Computed values

1. bare Mo(110) versus amorphous SiO2 with 4.1 OH per nm², initial uptake of HfCl4 after the inhibitor butanal (100 Pa; a layer with a one-molecule gap in each cell wherever it stays), precursor at 10 Pa: transition-state theory on optB88-vdW//r2SCAN+rVV10 (no better than guessing on published processes) (remark: r2SCAN+rVV10 missed its lab check on sticking probabilities; first steps on ideal surfaces, not a film's selectivity; one patch of a glass that a learned potential made; the limits are for a further step that takes 1 s or no time; the slab has a lower form; this approach missed its lab check on selectivity; uptake on Mo(110) may be too high) lower limit of log10 of the uptake rate on Mo(110) over that on SiO2 (150 °C) -12.4, lower limit of log10 of the uptake rate on Mo(110) over that on SiO2 (250 °C) -13.3, lower limit of log10 of the uptake rate on Mo(110) over that on SiO2 (350 °C) -13.9, upper limit of log10 of the uptake rate on Mo(110) over that on SiO2 (150 °C) -6.4, upper limit of log10 of the uptake rate on Mo(110) over that on SiO2 (250 °C) -6.0, upper limit of log10 of the uptake rate on Mo(110) over that on SiO2 (350 °C) -5.6